| compound | system | theory | remark | transition level above valence band of monoclinic HfO2 (+1/-1) [eV] |
|---|---|---|---|---|
| La on Hf's site near the interface of monoclinic HfO2(001) on amorphous SiO2 | site bonded to 7 O atoms, 0.9 Å on the monoclinic HfO2 side of interface 2 | HISS | one site in one model; involves a charge at which the stack's own anions bond to each other; the same calculation in HSE06 missed its lab check | 2.03 |